{"compound": "monoclinic V2NiSi2", "space_group": "C2/m", "system": "Cu-on-Ni substitution, 1/6 substitution", "method": "DFT-LDA", "density of states within about 0.4 eV of the Fermi energy [states/eV per atom]": 0.686}
{"compound": "monoclinic WMo2STe3Se2", "space_group": "Cm", "method": "r2SCAN+rVV10", "remark": "doubtful", "electron effective mass m* [m_0]": 0.63}
{"compound": "Co5Ge3", "space_group": "P63/mcm", "method": "GGA-PBEsol", "E_f [eV/atom]": -0.1}
{"compound": "monoclinic ZrTiSi2O8", "space_group": "Cm", "method": "PBEsol+DMFT", "maximum long-time d-shell magnetic moment in the paramagnetic phase [μ_B]": 0.049, "largest instantaneous d-electron local moment [μ_B]": 1.173}
{"compound": "monoclinic Na2Li2ZrO4", "space_group": "C2/m", "system": "neutral Li self-interstitial, 27-atom host supercell", "method": "HSE", "computed largest gap near EF [eV]": 3.752, "computed energy gap between occupied and unoccupied states [eV]": 0.427, "net spin magnetization integrated over the cell [μ_B]": 1, "maximum site-projected spin moment [μ_B]": 0.046}
{"compound": "cubic MgHfPtZn(110)", "space_group": "F-43m", "system": "4.5 Å thick layer", "method": "r²SCAN", "specific surface energy [J/m²]": 1.5}
{"compound": "4Ha-tantalum diselenide", "system": "Sn-on-Se substitution (site 1 of 4), 1/32 substitution", "method": "r²SCAN", "remark": "doubtful: it includes the strain energy of another functional's geometry", "substitutional energy [eV]": 2.2}
{"compound": "monoclinic Pt2NiCu3(100)", "space_group": "C2/m", "system": "7.8 Å thick layer", "method": "EAM (force field)", "specific surface energy [J/m²]": 2.5}
{"compound": "hexagonal RhNi3", "space_group": "P63/mmc", "method": "r²SCAN", "mean atomic volume [A^3/atom]": 12}
{"compound": "tetragonal MoRh2Zn(110)", "space_group": "P4/mmm", "system": "7.9 Å thick layer", "method": "TM", "remark": "doubtful: it includes the strain energy of another functional's geometry", "specific surface energy [J/m²]": 2.8}
{"compound": "monoclinic TiMo3S2Te6", "space_group": "Pm", "system": "Bi-on-Mo substitution (next to 2 S and 4 Te), 1/6 substitution", "method": "SOGGA11", "density of states within about 0.4 eV of the Fermi energy [states/eV per atom]": 0.617}
{"compound": "orthorhombic Fe3Ni4Pd", "space_group": "Cmmm", "method": "LAK", "remark": "doubtful: it includes the strain energy of another functional's geometry", "excess enthalpy over a mechanical mixture of Cmmm Fe3Pd5 and Cmmm Fe3Ni5 [meV atom⁻¹]": 22.27}
{"compound": "monoclinic Hf3PtS4Te4", "space_group": "P2/m", "system": "two-dimensional structure, layer count 2", "method": "HSE03", "density of states within about 0.2 eV of the Fermi energy [states/eV per atom]": 0.236}
{"compound": "hexagonal Ti5In3", "space_group": "P63/mcm", "system": "neutral N interstitial, 32-atom simulation cell, In-rich chemical potentials", "method": "r2SCAN+SOC", "ΔEf [eV]": -4.4}
{"compound": "orthorhombic Au2Ag(100)", "space_group": "Pnma", "system": "11.6 Å thick layer", "method": "DFT-LDA", "remark": "doubtful: it includes the strain energy of another functional's geometry", "specific surface energy [J/m²]": 1.4}
{"compound": "monoclinic ScAlN2", "space_group": "Pm", "method": "HSE", "computed largest gap near EF [eV]": 4.429, "computed energy gap between occupied and unoccupied states [eV]": 4.429}